formula	system	theory	remark	built-in voltage (top electron barrier minus bottom, at zero displacement field) [V]
ferroelectric Pca2_1 Hf0.5Zr0.5O2(001) film sandwiched between W(110) electrodes under short-circuit conditions	8 cation planes thick, ordered alloy, bcc W strained to fit the film, single domain, polarization counted from cubic fluorite, with Si in place of all the outermost cations at its top interface	PBEsol on r²SCAN+rVV10 geometries	not checked against measurements; an interface reacted; such voltages were far off in lab checks, mostly with the wrong sign	-0.12